DFT results

| crystal | case | functional | remark | ground-state Bader charge of Ir [e] | Bader atomic charge q(Ir) in the core-hole final state, hole charge counted [e] |
|---|---|---|---|---|---|
| Ir(111)-(2×2) with 0.25 ML of O in fcc sites | surface Ir atom (bonded to H and 9 Ir, and to C of the adsorbate; 1.2 Å below the adsorbate-free surface's top heavy atom) beside intact adsorbed CH2, coverage 0.98 per nm² | r2SCAN on r2SCAN+rVV10 geometries | partly dissociated, with a bond stretched by over 18%; at best metastable, as a reacted form is lower | 0.05 | -0.10 |